Crystal  Space group  System  expt.  Functional  Calculated smallest direct gap [eV]
InGaNAs  P3m1  (11-20) surface, 7.6 Å film  -  DFT-LDA  0.496
In$_4$GaP$_5$(100) slab  Imm2, #44  4.1-Å-thick slab  bulk Ga0.2In0.8P (alloy, F-43m): band gap 1.54 eV (single crystal, 300 K, direct, absorption)  HSE06@PBE  2.378
Hg$_2$ZnTe$_3$(010) slab  Imm2, #44  20.0-Å-thick slab  -  HSE06 hybrid DFT  1.080
InGaMgO$_4$(11-20) slab  R3m, #160  5.0-Å-thick slab  -  DFT (PBE)  1.637
MgS$_2$(11-20) slab  R-3m, #166  15.9-Å-thick slab  -  DFT (PBE)  1.143
CdHg2ZnS4  Cm  (010) surface, 4.1 Å film  -  HSE06@PBE  2.586
ZnSiN2  R3m  (11-20) surface, 6.1 Å film  -  HSE06@PBE  2.736
Cd$_2$SSe  P3m1, #156  -  -  HSE06+D3(BJ)  1.670